Sr₂BiF₂ in I4/mmm | rev-vdW-DF2 | DOS within ~0.2 eV of EF: 0.150 states/eV per atom
β-USi₂ (11-20) in P6/mmm, 6.0 Å film | PBEsol+SOC | DOS within ~0.2 eV of EF: 2.019 states/eV per atom